low-density amorphous structure of InGaZnO$_4$ at 5.53 grams per cubic centimetre, O atom (bonded to 3 In and 1 Ga; 3.64 Å from the defect) at interstitial H (charge +1; as a hydroxyl; nearest metals Ga at 2.3 Å, In at 2.8 Å, In at 2.9 Å, In at 3.2 Å and In at 3.3 Å); DFT-r2SCAN (remark: such values missed their lab check; a learned potential made the glass); quadrupole coupling C_Q of ¹⁷O -2.25 MHz; field-gradient asymmetry η 0.24